DFT results

[r²SCAN+rVV10] C₁₄H₃₆Cd₂Cl₈N₆ [P1̄, #2]: number of 2p electrons per nitrogen atom in filled states = 3.6, N 2p-band center vs. VBM (occupied states) = -6.91 eV, number of 1s electrons per hydrogen atom in filled states = 0.6, H 1s-band center vs. VBM (occupied states) = -5.92 eV, number of 4d electrons per cadmium atom in filled states = 10, Cd 4d-band center vs. VBM (occupied states) = -7.36 eV
[r2SCAN meta-GGA] LuRu₄B₄ [I4₁/acd, #142]: number of 2p electrons per boron atom in filled states = 2.4, DOS-weighted average of E − E_F over occupied B 2p states = -4.36 eV
[r2SCAN meta-GGA] NiPd₃Cu₄ [P4/mmm, #123]: real part of the dielectric constant at a wavelength of 633 nm = -10, imaginary relative permittivity (2nk) at 633 nm = 19
[r²SCAN+rVV10] La₃RhTe₂ [I4/mmm, #139]: spectral width of the indefinite-permittivity range = 0.00 eV, interband ε_2 averaged over 800–2500 nm = 6.6
[r2SCAN meta-GGA] ScHfGaGe₃ [Amm2, #38]: shortest Ge–Ge distance = 2.62 Å, nearest-neighbour bond length d(Ga–Ge) = 2.69 Å, nearest-neighbour bond length d(Hf–Ge) = 2.75 Å, nearest-neighbour bond length d(Sc–Ge) = 2.75 Å
[r²SCAN+rVV10] Cs3Rb3CdBr8 [R-3m]: nearest-neighbour bond length d(Cd–Br) = 2.83 Å, nearest-neighbour bond length d(Rb–Br) = 3.38 Å, nearest-neighbour bond length d(Cs–Br) = 3.54 Å
[HSE06 hybrid DFT] Rb2SiTe2Se [C2/m]: computed band gap = 2.28 eV
[r2SCAN meta-GGA] BaPd [P63/mmc]: volume-normalised absorption cross-section of a small spherical particle in water over 400–700 nm = 20 μm²/μm³, volume-normalised absorption cross-section of a small spherical particle in water over 700–1350 nm = 7.9 μm²/μm³
[r2SCAN meta-GGA] CaAu2Zn3 [P6/mmm]: mean Bader charge on calcium atoms = 1.46 e, mean Bader charge on gold atoms = -1.06 e, mean Bader charge on zinc atoms = 0.22 e
[r2SCAN meta-GGA] NiPdZn2 [P4/mmm]: bulk modulus B = 165 GPa
[r2SCAN meta-GGA] La₆AgIn [I4/mmm, #139]: plasma energy = 2.87 eV, square root of the mean-square Fermi velocity = 3.18 ×10⁵ m/s, λ × ρ_0 = 20.3 ×10⁻¹⁶ Ω m², ω_p,min = 2.74 eV, ħω_p (max) = 2.93 eV, electrical resistivity times electron mean free path (ρ·λ) for transport along the best axis = 18.6 ×10⁻¹⁶ Ω m²
[r2SCAN meta-GGA] LiZnAcF6 [P312]: in-plane (ab) hole effective mass = 14 m₀, hole mass parallel to the c-axis = 6.7 m₀